DFT results

Task: estimate the DFT-HSE06 result for Zn2Ga2O5 (R3m).
Answer: calculated E_gap 2.98 eV

Task: estimate the r2SCAN+rVV10 result for Mg3BiAs2P (C2/m).
Answer: calculated E_gap 0.98 eV

Q: What does DFT-r2SCAN give for TaMoCrC (P2_1/c)?
A: The calculated E_gap is 0.00 eV.

Task: estimate the DFT-HSE06 result for Cr2Se2IBr (Pm).
Answer: calculated E_gap 1.54 eV

Task: estimate the DFT-HSE06 result for Pb2ZrTiO6 (P4mm).
Answer: calculated E_gap 3.47 eV

Task: estimate the HSE06 with spin-orbit coupling result for GeSeS2 (R-3).
Answer: calculated E_gap 2.67 eV

Q: What does DFT-r2SCAN give for Ba2TiSiP4 (Cmc2_1)?
A: The calculated E_gap is 0.71 eV.

Q: What does DFT-r2SCAN give for TaN2 (Cmcm)?
A: The calculated E_gap is 1.33 eV.

Q: What does DFT-HSE06 give for Gd3In5O12 (P-3m1)?
A: The calculated E_gap is 2.56 eV.

Q: What does r2SCAN+U+rVV10 give for MnFeO2(OH) (Cmc21)?
A: The calculated E_gap is 1.10 eV.

Q: What does DFT-r2SCAN give for CoFe3O6 (R3)?
A: The calculated E_gap is 0.87 eV.

Task: estimate the DFT-r2SCAN result for Cr3S4 (Cmcm).
Answer: calculated E_gap 0.00 eV

Q: What does DFT-r2SCAN give for AlGe5 (C2/m)?
A: The calculated E_gap is 0.00 eV.

Q: What does DFT-HSE06 give for Mo2O5 (P-1)?
A: The calculated E_gap is 1.51 eV.

Task: estimate the DFT-r2SCAN result for SmCr2Si2 (I4/mmm) (remark: 4f levels left out).
Answer: calculated E_gap 0.00 eV

Task: estimate the DFT-r2SCAN result for Co3Ni4 (Immm).
Answer: calculated E_gap 0.00 eV